monoclinic Ba5S6Sn (C2/m), (010) face, 13.3-Å-thick slab
functional: DFT-HSE06
E_surf: 0.55 J m-2

hexagonal AlCuMg3Y3Zn (P-6), V_Y (q = 0) center, 27-atom cell, μ_i = μ_i(pure element)
functional: DFT-PBEsol
defect formation enthalpy ΔH_f: 2.64 eV